amorphous InGaZnO₄ with 6.9 OH groups/nm², surface Ga atom (bonded to 4 O, and to O of the adsorbate; 1.1 Å below the adsorbate-free surface's top heavy atom) beside the adsorbed product of the step O-TiCl3* + H2O → O-TiCl2(OH)* + HCl (earlier: TiCl4 binds at O-H and loses Cl as HCl), 0.86 nm⁻² coverage | HSE06 ΔSCF on r²SCAN+rVV10 geometries (remark: its lab check passed, but had no case like this; one small patch, and a learned potential made the glass; the surface is metastable, as it has a lower form; the product may have lower forms) | core-level Ga 2p3/2 binding-energy shift (relative to the substrate's own line): 0.44 eV